Calculated properties

Q: What does r2SCAN+rVV10 give for Ca2HgF6 (P-3m1)?
A: The wavenumber of the lowest optical phonon at the Γ point is 76 cm⁻¹ and the maximum phonon frequency ω_max at Γ (with NAC) is 463 cm⁻¹.

Q: What does r2SCAN meta-GGA give for RbZn2PPo (I4mm)?
A: The ΔEf is -0.53 eV per atom.